* beta-SbO2 in C2/c, C on O's site, site 8f at 0.19 0.45 0.68: HSE06 hybrid DFT (remark: further charges may be stable) E(+3/+4) - E_VBM 0.34 eV, E_CBM - E(+3/+4) 3.18 eV, E(+2/+3) - E_VBM 0.35 eV, E_CBM - E(+2/+3) 3.16 eV, E(−1/+2) - E_VBM 1.74 eV, E_CBM - E(−1/+2) 1.77 eV